Ca3Hf2Ge (P21/m)
functional: r2SCAN
formation enthalpy: -0.30 eV atom⁻¹